Task: estimate the HSE06-D3//r²SCAN+rVV10 result for Mo(NMe2)4 adsorbed on α-cristobalite SiO2(101) with 2.4 OSiMe3 and 2.4 OH per nm² (adsorbed without dissociation, 0.61/nm²) (remark: not checked against measurements; one of several forms of this termination).
Answer: adsorption energy (negative if bound) -0.71 eV

Task: estimate the ωB97M-V//r²SCAN+rVV10 result for HCl precursor or reactant on an unpassivated β-Si₃N₄(10-10) surface (adsorbed without dissociation, 0.76/nm²) (remark: not checked against measurements; at best metastable, as a reacted form is lower in r2SCAN+rVV10).
Answer: adsorption energy (negative if bound) -0.65 eV